DFT results

Formula & Symmetry & System & Theory & Specific surface energy [J/m^2] \\
\hline
cubic K$_{3}$SbTe$_{3}$(111) slab & No. 198 & - & r²SCAN+rVV10 & 0.32 \\
Zr3TiC4 & Cmmm & (201) surface & r²SCAN & 1.66 \\